Simulation summary

Within HSE06, Sn at the Ge position (3-fold site) in monoclinic LaPtGe2 in P2_1/m, #11 (1/16 substitution) (remark: doubtful: it includes the strain energy of another functional's geometry) is found to have a ΔE_sub of 0.31 eV.
Within PBEsol, Au at the Sn position in NiAs-type SnCu (1/16 substitution) is found to have a ΔE_sub of 0.52 eV.
Within HSE06, Zr at the La position (site 1 of 2) in tetragonal CaLa5S8 in I-4, #82 (1/10 substitution) is found to have a ΔE_sub of 2.18 eV.
Within LDA, Lu at the Au position in A15 V3Au in Pm-3n, #223 (1/8 substitution) (remark: doubtful: it includes the strain energy of another functional's geometry) is found to have a ΔE_sub of 2.08 eV.
Within HSE06, Br at the Cl position (next to 1 Mn) in tetragonal Rb2MnCl4 in I4/mmm, #139 (1/16 substitution) is found to have a ΔE_sub of 0.33 eV.
Within HSE06, Ag at the Ge position in chalcopyrite CdGeAs2 (1/8 substitution) (remark: doubtful: it includes the strain energy of another functional's geometry) is found to have a ΔE_sub of 2.57 eV.
Mn at the Fe position (next to 4 Fe and 8 Ni) in tetragonal Fe5Ni4 in I4/mmm, #139 (1/15 substitution) was studied in PBEsol, where its ΔE_sub equals 0.44 eV.
Within PBEsol, Mn at the vanadium position in rhombohedral Ta2VFe3 in R-3m, #166 (1/4 substitution) is found to have a ΔE_sub of 0.24 eV.
Within HSE06+D3(BJ), Bi substituting for Sn (site 2 of 2) in ZrTiSn2Se8 in P3m1 (1 in 6) (remark: doubtful: it includes the strain energy of another functional's geometry) is found to have a ΔE_sub of 1.37 eV.
Pt at the Ag position in cubic MgAg2In in Fm-3m, #225 (1/16 substitution) was studied in OFR2 (remark: doubtful: it includes the strain energy of another functional's geometry), where its ΔE_sub equals -1.33 eV.
Within HSE06, Bi substituting for Zn in stannite Cu2ZnGeS4 in I-42m (1 in 4) (remark: doubtful: it includes the strain energy of another functional's geometry) is found to have a ΔE_sub of 3.72 eV.
Hf substituting for Sc (16-fold site) in Sc3Pt7Si4 in P-1 (1 in 6) was studied in r2SCAN, where its ΔE_sub equals 0.99 eV.
Within r2SCAN+rVV10, Cl at the Se position (site 1 of 5) in trigonal Pt4SSe5Te2 in P3m1, #156 (1/15 substitution) is found to have a ΔE_sub of 0.26 eV.
W at the Nb position in cubic NbNi5 in F-43m, #216 (1/4 substitution) was studied in HSE06, where its ΔE_sub equals 1.58 eV.
O at the C position in trigonal V4In2CN in P-3m1, #164 (1/4 substitution) was studied in SOGGA (remark: doubtful: it includes the strain energy of another functional's geometry), where its ΔE_sub equals -1.73 eV.
Within r2SCAN, Hf at the Ti position (next to 1 Ti, 12 V and 3 Zr) in trigonal ordered Zr0.25Ti0.75V2 in P3m1, #156 (1/9 substitution) is found to have a ΔE_sub of -0.29 eV.
Ti at the Hf position (site 2 of 2) in hexagonal SrHf3As4 in P6_3/mmc, #194 (1/18 substitution) was studied in r2SCAN, where its ΔE_sub equals 0.48 eV.
F at the B position in monoclinic WB in C2/c, #15 (1/14 substitution) was studied in HSE06, where its ΔE_sub equals 2.26 eV.
Li substituting for Ga (4-fold site) in Sr2Pt4Ga3Bi in C222 (1 in 9) was studied in r2SCAN, where its ΔE_sub equals -0.55 eV.
Al at the Cd position (site 1 of 3) in triclinic MgCd3Hg3S7 in P1, #1 (1/6 substitution) was studied in HSE06, where its ΔE_sub equals -0.23 eV.
Within r2SCAN+rVV10, Ta at the Ti position in β-Ti3Au (1/24 substitution) is found to have a ΔE_sub of 0.31 eV.
Within r2SCAN+D3(BJ)-ATM+SOC, Zn at the Au position (site 1 of 3) in tetragonal La2Au4Al3Si in P-4m2, #115 (1/16 substitution) (remark: doubtful: it includes the strain energy of another functional's geometry) is found to have a ΔE_sub of 0.64 eV.
Within SevenNet-0 (machine-learned potential), O at the N position (site 2 of 2) in monoclinic Sc5ZrN6 in C2/m, #12 (1/18 substitution) is found to have a ΔE_sub of -2.43 eV.
Within HSE06, N at the O position (site 3 of 3) in monoclinic Sc6O5 in C2/m, #12 (1/15 substitution) is found to have a ΔE_sub of 1.33 eV.